Calculated properties

Q: What does r2SCAN+D3(BJ)-ATM give for Pt3Al (space group #140)?
A: The D(E) averaged from about 0.4 eV below to about 0.4 eV above EF is 0.476 states/eV per atom.

Q: What does HISS give for Al_Ga in YPd5Ga (space group #123) (1 in 4)?
A: The D(E) averaged from about 0.4 eV below to about 0.4 eV above EF is 0.220 states/eV per atom.

Task: estimate the optB86b-vdW result for MnFeGa12 (space group #38).
Answer: D(E) averaged from about 0.4 eV below to about 0.4 eV above EF 0.393 states/eV per atom

Q: What does HSE give for WRh6Sn (space group #123)?
A: The D(E) averaged from about 0.4 eV below to about 0.4 eV above EF is 0.408 states/eV per atom.

Task: estimate the LDA (VWN) result for MgZr3 (space group #69).
Answer: D(E) averaged from about 0.4 eV below to about 0.4 eV above EF 1.025 states/eV per atom

Q: What does HSE give for CaRhGa3 (space group #107)?
A: The D(E) averaged from about 0.4 eV below to about 0.4 eV above EF is 0.396 states/eV per atom.

Task: estimate the GGA-PBEsol result for Y3Pd12In (space group #123).
Answer: D(E) averaged from about 0.4 eV below to about 0.4 eV above EF 0.646 states/eV per atom

Task: estimate the optB88-vdW result for TaPtSe2Te2 (space group #164).
Answer: D(E) averaged from about 0.4 eV below to about 0.4 eV above EF 0.385 states/eV per atom

Q: What does GGA-PBEsol give for a neutral O interstitial in Sn4GeSi9 (space group Cm) (42-atom cell) (remark: doubtful: a reported test of magnetic order or of stability may not show what is said of it)?
A: The D(E) averaged from about 0.4 eV below to about 0.4 eV above EF is 0.139 states/eV per atom.

Q: What does r²SCAN give for neutral Sc_Ag (site 2 of 3) in Sc6IrAg5 (space group #12) (36-atom cell)?
A: The D(E) averaged from about 0.4 eV below to about 0.4 eV above EF is 0.834 states/eV per atom.

Task: estimate the HSEsol result for Ni_Cu (8-fold site) in Ag5Cu4 (space group #139) (6.25% Ni).
Answer: D(E) averaged from about 0.4 eV below to about 0.4 eV above EF 0.256 states/eV per atom

Q: What does r²SCAN give for W_Ti in Ti2V3Fe (space group #166) (1 in 8)?
A: The D(E) averaged from about 0.4 eV below to about 0.4 eV above EF is 0.753 states/eV per atom.

Task: estimate the HSE result for Ba2Au5Sb3 (space group #115).
Answer: D(E) averaged from about 0.4 eV below to about 0.4 eV above EF 0.295 states/eV per atom

Task: estimate the AM05 result for AuCu7Sn8 (space group #164).
Answer: D(E) averaged from about 0.4 eV below to about 0.4 eV above EF 0.338 states/eV per atom

Q: What does rMS-RPBEl give for VPtGa (space group #63)?
A: The D(E) averaged from about 0.4 eV below to about 0.4 eV above EF is 0.572 states/eV per atom and the largest local magnetic moment (spin contribution) is 1.820 Bohr magnetons.

Task: estimate the GGA-PBEsol result for Co2Pt3Ni2 (space group #160).
Answer: D(E) averaged from about 0.4 eV below to about 0.4 eV above EF 1.274 states/eV per atom, spin polarisation of the electronic states near the Fermi level -55.08 % and largest local magnetic moment (spin contribution) 1.883 Bohr magnetons

Q: What does vdW-DF2 give for La6SbBiAs4 (space group C2)?
A: The D(E) averaged from about 0.4 eV below to about 0.4 eV above EF is 0.185 states/eV per atom.

Q: What does HSE give for O_N (site 2 of 2) in Nb2CN (space group #187) (1 in 12)?
A: The D(E) averaged from about 0.4 eV below to about 0.4 eV above EF is 0.336 states/eV per atom.

Q: What does r2SCAN+D3(BJ) give for neutral H_i in TiSn2PtS8 (space group #10) (24-atom cell)?
A: The D(E) averaged from about 0.4 eV below to about 0.4 eV above EF is 0.141 states/eV per atom.

Task: estimate the GGA-PBEsol result for In substituting for Ta in C15 TaV2 (space group Fd-3m) (1 in 8).
Answer: D(E) averaged from about 0.4 eV below to about 0.4 eV above EF 1.094 states/eV per atom

Q: What does GGA-PBEsol give for Si_Al in Ca2GaAl (space group #63) (1 in 8)?
A: The D(E) averaged from about 0.4 eV below to about 0.4 eV above EF is 0.632 states/eV per atom.

Q: What does GGA-PBEsol give for PdPt5NiSn (space group Pmmm) (remark: doubtful: the average over energy may be far from the value at the Fermi level itself, and can even change the other way)?
A: The D(E) averaged from about 0.4 eV below to about 0.4 eV above EF is 1.223 states/eV per atom.

Q: What does r²SCAN give for TiTa2W8 (space group #12)?
A: The D(E) averaged from about 0.4 eV below to about 0.4 eV above EF is 0.528 states/eV per atom.

Task: estimate the MS-B86bl result for Ta2NbO6 (space group P42/mnm).
Answer: D(E) averaged from about 0.4 eV below to about 0.4 eV above EF 0.285 states/eV per atom